First-principles data

Ba2C2Te in No. 12 was studied in PBEsol, where its direction-averaged hole mass m_h (harmonic mean) equals 0.665 m₀, its G_VRH equals 9.56 GPa, its VRH Young's modulus equals 26.30 GPa, its ν (Hill average) equals 0.376 and its longitudinal wave velocity of the polycrystalline aggregate equals 3.194 km s⁻¹.
AsO6SbSr in No. 149 was studied in r2SCAN (remark: doubtful), where its direction-averaged hole mass m_h (harmonic mean) equals 4.453 m₀.
Ag3GaIn2O6 in No. 12 was studied in LDA (remark: doubtful), where its direction-averaged hole mass m_h (harmonic mean) equals 0.648 m₀.
RbNa2YCl6 in R3 was studied in PBEsol, where its direction-averaged hole mass m_h (harmonic mean) equals 3.590 m₀, its G_VRH equals 6.55 GPa, its VRH Young's modulus equals 17.39 GPa, its stiffness matrix element C11 equals 25.78 GPa and its stiffness matrix element C12 equals 14.29 GPa.
Br3ClS4TiZr in No. 1 was studied in LDA, where its direction-averaged hole mass m_h (harmonic mean) equals 1.721 m₀.
NaPS2 in C2/c was studied in AM05, where its direction-averaged hole mass m_h (harmonic mean) equals 1.226 m₀.
La2LuO6Sc in No. 187 was studied in TASK, where its direction-averaged hole mass m_h (harmonic mean) equals 1.737 m₀.
HgZn3Te4 in P3m1 was studied in TASK, where its direction-averaged hole mass m_h (harmonic mean) equals 0.301 m₀.